Simulation summary

MnRh12Ir3 in P4/mmm was studied in DFT (r2SCAN), where its average Bader volume per Mn atom equals 10.0 Å³, its average Bader volume per Rh atom equals 13.8 Å³ and its average Bader volume per Ir atom equals 15.3 Å³.

BiGa2IrO8 in Cmmm was studied in DFT (r2SCAN), where its electric field gradient Vzz at Bi equals 34.6 ×10²¹ V/m², its ηQ(Bi) equals 0.54, its abs(CQ) for Bi equals 353 MHz, its highest Bi NQR frequency equals 57.5 MHz, its electric field gradient Vzz at Ga equals -2.63 ×10²¹ V/m² and its ηQ(Ga) equals 0.93.

Within DFT (r2SCAN), Rh3SiB in P21/m is found to have a shear modulus of 65.3 GPa, a Young's modulus of 179 GPa, a Poisson's ratio of 0.37, a theoretical density of 9.61 g/cc, a modulus of hydrostatic compression of 232 GPa and an A^U of 2.5.

Within r²SCAN+rVV10, C4H8N2O5 in P2_1/c is found to have an avg. Bader charge (C) of 1.26 e, an avg. Bader charge (H) of 0.49 e, an avg. Bader charge (O) of -1.25 e and an avg. Bader charge (N) of -1.36 e.